DFT results

Task: estimate the DFT (r2SCAN) result for the neutral copper vacancy in potassium copper sulfide (KCu₄S₄) (P3̄m1).
Answer: total magnetic moment change ΔM upon vacancy formation 0.00 μ_B

Task: estimate the DFT (r2SCAN) result for the Fe-Ni compound FeNi₅ (C2/m).
Answer: net magnetic moment μ 1.08 μB per atom

Q: What does DFT (r2SCAN) give for the G-phase Co₁₆Nb₆Ge₇ (111) surface (slab: large)?
A: The DFT-r2SCAN OH adsorption energy is -2.097 eV.

Task: estimate the DFT (r2SCAN) result for CsCl-type AlY.
Answer: rigidity modulus 38 GPa and E 96 GPa

Q: What does hybrid DFT (HSE06) give for copper scandium selenide (CuScSe₂) (C2/m)?
A: The theoretical min. direct gap is 1.56 eV and the theoretical band gap including spin-orbit coupling is 1.38 eV.

Task: estimate the DFT (r2SCAN) result for the neutral lanthanum vacancy in La-Rh-Ga compound La₂Rh₄Ga₃ (Cmce).
Answer: total magnetic moment change ΔM upon vacancy formation 0.00 μ_B

Task: estimate the DFT (r2SCAN) result for the InZnGeAs₃ (130) surface (C222₁).
Answer: surface formation energy 0.62 J m⁻²

Q: What does r2SCAN+rVV10 give for the IrAsTe (100) surface (P2₁3)?
A: The E_vac − E_VBM is 5.08 eV.